Formula, System, Functional, Remark, Result
"Ge(100)-(2×1), with one H on each dimer atom, after adsorbing 0.8 HF per nm²", 1.28 nm² cell, RPBE//r2SCAN+rVV10, "a rebuilt layer, which a real surface needn't reach; r2SCAN+rVV10 missed its lab check on level shifts", surface-modification-induced change in vacuum level relative to the electrostatic potential at the slab center 0.27 eV
adsorbed Mo(CO)6 on Mo(321) with preadsorbed H at 10.8 atoms/nm², 1.67 nm² surface supercell, rev-vdW-DF2, it may split as it lands, "nearest-neighbour distance from adsorbate Mo to surface Mo 2.94 Å; shortest interfacial C–Mo bond, adsorbate C to surface Mo 2.07 Å; shortest interfacial O–Mo bond, adsorbate O to surface Mo 2.09 Å; maximum Mo–C bond distance in the adsorbate 2.46 Å; maximum C–O bond distance in the adsorbate 1.42 Å"
a-In-Ga-O (cation ratio In:Ga = 1:5), "O atom (bonded to 3 Ga; 3.01 Å from the defect) at an O vacancy holding one H (charge -1; as H on metal; the missing O was bonded to 4 Ga; nearest metals Ga at 1.4 Å, Ga at 1.8 Å, Ga at 2.3 Å, Ga at 2.5 Å and Ga at 3.3 Å)", LAK on r2SCAN geometries, "such values missed their lab check; a learned potential made the glass; it may ionize in a larger cell; metals trap two of the electrons, and in HSE06 such forms are almost never as stable as charge +1", ¹⁷O C_Q 4.58 MHz
gaseous Cr(CO)3(NMe3), name: tricarbonyl(trimethylamine)chromium, ωB97M-V//ωB97X-D3(BJ), not checked against measurements; a ground state's spin is unsure, adiabatic ionisation potential (AIP) 5.54 eV